{"formula": "tetragonal CaSnTe2(112) surface", "sg": "P4/nmm", "xc": "r2SCAN+rVV10", "surface energy [J/m2]": 0.43}
{"formula": "Al6WO12", "sg": "P1", "case": "(111) surface", "xc": "DFT (r2SCAN)", "remark": "may be polar", "surface energy [J/m2]": 1.73}
{"formula": "orthorhombic NbON(100) surface", "sg": "Pbca", "xc": "r2SCAN+rVV10", "surface energy [J/m2]": 1.56}
{"formula": "monoclinic Y3Cu3O8(001) surface", "sg": "P21", "xc": "DFT (r2SCAN)", "surface energy [J/m2]": 1.00}
{"formula": "monoclinic SrMo5O8(010) surface", "sg": "P21/c", "xc": "DFT (r2SCAN)", "surface energy [J/m2]": 1.25}
{"formula": "trigonal Si5C2N4(11-21) surface", "sg": "P31m", "xc": "DFT (r2SCAN)", "remark": "may be polar", "surface energy [J/m2]": 3.13}
{"formula": "monoclinic CsHgAlTe3(110) surface", "sg": "P21/c", "xc": "DFT (r2SCAN)", "surface energy [J/m2]": 0.06}
{"formula": "tetragonal Be2PdSe3(100) surface", "sg": "P42/mmc", "xc": "DFT (r2SCAN)", "remark": "may be polar", "surface energy [J/m2]": 0.80}
{"formula": "InPb2Bi", "sg": "P-6m2", "case": "(0001) surface", "xc": "r2SCAN+rVV10", "surface energy [J/m2]": 0.43}
{"formula": "HfZr2O", "sg": "Pnna", "case": "(210) surface", "xc": "DFT (r2SCAN)", "surface energy [J/m2]": 1.86}
{"formula": "hexagonal Pb4Bi3(12-30) surface", "sg": "P63/m", "xc": "r2SCAN+rVV10", "surface energy [J/m2]": 0.43}
{"formula": "hexagonal LiMg3Ti2B12(0001) surface", "sg": "P6mm", "xc": "DFT (r2SCAN)", "surface energy [J/m2]": 0.99}
{"formula": "monoclinic YTiTaO6(001) surface", "sg": "P21/c", "xc": "DFT (r2SCAN)", "surface energy [J/m2]": 1.24}
{"formula": "YNb2N4", "sg": "Cmcm", "case": "(001) surface", "xc": "DFT (r2SCAN)", "surface energy [J/m2]": 1.67}
{"formula": "MgV2B6", "sg": "R-3m", "case": "(10-11) surface", "xc": "DFT (r2SCAN)", "surface energy [J/m2]": 2.80}
{"formula": "orthorhombic Cu2GaBS4(110) surface", "sg": "Pna21", "xc": "DFT (r2SCAN)", "surface energy [J/m2]": 0.35}